Calculated properties

Formula  Symmetry  Case  Functional  Distance from the B atom to its nearest neighbour, N (charge +3) [Å]  Distance from the B atom to its nearest neighbour, N (charge +2) [Å]  Distance from the B atom to its nearest neighbour, N (charge +1) [Å]  Distance from the B atom to its nearest neighbour, N (charge 0) [Å]  Distance from the B atom to its nearest neighbour, N (charge -1) [Å]
monoclinic GaAl7N8  Cm  boron at an interstitial site, alloy with an ordered atomic arrangement  r2SCAN  1.49  1.58  1.66  1.33  1.39